Computed values

formula & space group & method & interband ε$_{2}$ at 0.5 eV & interband ε$_{2}$ at 0.75 eV & interband ε$_{2}$ at 1 eV & interband ε$_{2}$ at 1.25 eV & interband ε$_{2}$ at 1.5 eV & interband ε$_{2}$ at 2 eV \\
\hline
Mg$_{4}$NiAg & P4/mmm & r2SCAN & 51 & 26 & 15 & 12 & 19 & 26 \\
Pt$_{2}$ZrIn & Pmmn & r2SCAN & 52 & 40 & 26 & 22 & 22 & 20 \\